Crystal	Symmetry	Case	Method	Calculated Eg [eV]	experiment
YThN2	#123	-	PBEsol	0.0	-
ordered Sc0.5In0.5N	#156	-	PBE	1.5	-
ordered Cd0.75Zn0.25Te	#215	-	PBE	0.7	-
Pb3Sn3S3TeSe2	#8	-	PBE+SOC	0.1	-
PbF4	#139	-	PBE0@PBE	4.5	-
In2AlP2Sb	Imm2	(010) surface, 8.5 Å film	PBE0@PBE	1.9	-
ordered Hf0.25Zr0.75	#187	-	PBEsol	0.0	-
211 MAX phase V2AlC(10-10) surface	-	12.5 Å thin film	r²SCAN	0.0	bulk V2AlC (MAX phase, P63/mmc): band gap 0 eV (a metal, no gap)
ordered W0.75Mo0.25Se2	#6	-	PBE	0.0	-
ordered Zn0.75Cd0.25S0.5Se0.25Te0.25	#8	-	HSE06@PBE	1.3	-
KAgO2(010) surface	#14	3.7 Å thin film	PBEsol	1.3	-
ordered In0.4Ga0.4Al0.2P	#160	-	HSEsol	1.6	-